compound, system, method, remark, site-averaged initial-state O 1s CLBE shift relative to the same sites without the defect [eV]
amorphous InGaZnO4 (a-InGaZnO4), "13 O atoms (those within 4 Å of the defect) at an O vacancy holding one H (charge +1; as H on metal; the missing O was bonded to 2 Ga and 1 Zn; nearest metals Ga at 1.9 Å, Zn at 2.4 Å, Ga at 2.9 Å, Ga at 3.0 Å and In at 3.5 Å)", r2SCAN meta-GGA, "not checked against measurements; a learned potential made the glass; without the cell's charged background, about 0.2 eV higher per unit of positive charge", 0.07